Calculated properties

LaBi2O4I (#99) / G0W0@r²SCAN (with r²SCAN's spin-orbit coupling added) / theoretical min. direct gap (G0W0, incl. SOC) 2.99 eV / theoretical minimum direct gap minus fundamental gap from G0W0 with spin-orbit coupling 0.81 eV